1. TeS (space group P1), at 300 K: r2SCAN+rVV10 lattice thermal conductivity 1.5 W/(m K), isotopically pure lattice thermal conductivity 1.5 W/(m K), lattice thermal conductivity at a grain size of 100 nm 1.1 W/(m K), phononic thermal diffusivity 1.1 mm²/s, constant-volume heat capacity 1.36 MJ/(m³ K), heat-capacity-weighted relative anharmonic linewidth (% of phonon frequency) 2.9
2. caesium metavanadate (space group Pbcm, orthorhombic), calculated at 300 K: r2SCAN lattice thermal conductivity 1.3 W/(m K), isotopically pure lattice thermal conductivity 1.3 W/(m K), lattice thermal conductivity at a grain size of 100 nm 1.2 W/(m K), phononic thermal diffusivity 0.77 mm²/s, heat-capacity-weighted relative anharmonic linewidth (% of phonon frequency) 4.8
3. sodium sulphite (space group P-3, trigonal), calculated at 300 K: r2SCAN a-axis lattice thermal conductivity 1.5 W/(m K), κ<sub>L</sub>,b 1.5 W/(m K), c-axis lattice thermal conductivity 1.1 W/(m K)
4. CaVP4O12 (space group C2/c), at 300 K: r2SCAN+U a-axis lattice thermal conductivity 1.6 W/(m K), κ<sub>L</sub>,b 2.3 W/(m K), c-axis lattice thermal conductivity 1.8 W/(m K)
5. β-manganese dioxide (space group P4<sub>2</sub>/mnm, tetragonal), calculated at 300 K: r2SCAN+U lattice thermal conductivity 63 W/(m K), isotopically pure lattice thermal conductivity 63 W/(m K) [lab value: MnO2 (phase not stated): thermal conductivity = 7.234 W/(m K) (298 K)]
6. Mg4P6N12S (space group I-43m), at 600 K: r2SCAN lattice thermal conductivity 18 W/(m K), lattice thermal conductivity at a grain size of 100 nm 8.5 W/(m K), phononic thermal diffusivity 6.5 mm²/s
7. alpha-quartz-type ferric phosphate, calculated at 300 K: r2SCAN+U lattice thermal conductivity 2.7 W/(m K), isotopically pure lattice thermal conductivity 2.7 W/(m K), lattice thermal conductivity at a grain size of 100 nm 2.1 W/(m K), phononic thermal diffusivity 1.4 mm²/s, heat-capacity-weighted relative anharmonic linewidth (% of phonon frequency) 2.3
8. magnesium cyanamide (space group P6<sub>3</sub>/mmc, hexagonal), calculated at 600 K: r2SCAN lattice thermal conductivity 12 W/(m K), isotopically pure lattice thermal conductivity 12 W/(m K), lattice thermal conductivity at a grain size of 100 nm 10 W/(m K), phononic thermal diffusivity 3.8 mm²/s, heat-capacity-weighted relative anharmonic linewidth (% of phonon frequency) 4.5